{"compound": "SiO2 on biaxially strained Si0.75Ge0.25(110) (in-plane lattice constant of Si)", "system": "Si dangling bond (backed by three Si, a centre of the Pb family) near the interface, 0.9 Å into the Si0.75Ge0.25 from interface 1, total charge 0, reaction: Si• + H2O → Si-OH + H", "method": "HISS", "remark": "one path at one site in one model; the bonds that change differ from those named; the released atom ends up bonded, not free; not checked against measurements", "transition-state energy relative to the isolated neutral dangling bond and gas-phase H2O [eV]": 1.06, "FS energy referenced to the separated reactants, neutral dangling bond and gas-phase H2O [eV]": 0.10}
{"compound": "Si(110)/SiO2 system", "system": "Si dangling bond (backed by three Si, a centre of the Pb family) near the interface, 0.9 Å into the Si from interface 1, total charge 0, reaction: Si• + H2O → Si-OH + H", "method": "HSE06 hybrid DFT", "remark": "one path at one site in one model; the bonds that change differ from those named; the released atom ends up bonded, not free; not checked against measurements", "transition-state energy relative to the isolated neutral dangling bond and gas-phase H2O [eV]": 0.95, "FS energy referenced to the separated reactants, neutral dangling bond and gas-phase H2O [eV]": -0.01}